Crystal & Symmetry & Theory & Formation enthalpy [eV per atom] \\
\hline
Mg2SnSiAs4 & I-4 & HSE06 & -0.40 \\
monoclinic O$_7$Sc$_2$Zr$_2$ & C2/m & HSE06 & -3.57 \\